Formula, Space group, Theory, Result
Al1 Ru1 Si1, P1̄, DFT (r2SCAN), n(Ru 4d) per atom summed over filled states 7.6; barycentre of the filled part of the Ru 4d band referenced to the Fermi energy -3.43 eV; n(Al 3p) per atom summed over filled states 2.1; barycentre of the filled part of the Al 3p band referenced to the Fermi energy -5.29 eV; n(Si 3p) per atom summed over filled states 2.7; barycentre of the filled part of the Si 3p band referenced to the Fermi energy -5.26 eV
Ga1 Y5 Zn2, I4/mcm, DFT (r2SCAN), "Drude plasma energy ħΩ_p 1.73 eV; v_F,rms 2.07 ×10⁵ m/s; electrical resistivity times electron MFP 37.0 ×10⁻¹⁶ Ω m²; lowest Drude plasma frequency 1.47 eV; maximum plasma energy ħω_p 1.85 eV; ρλ product along the best axis 32.2 ×10⁻¹⁶ Ω m²"
Cu1 Pb3 Zr5, P6₃/mcm, DFT (r2SCAN), enthalpy of formation -0.39 eV/atom
La1 O9 Sb3, Cmcm, DFT (r2SCAN), splitting of the top two valence bands 0.00 eV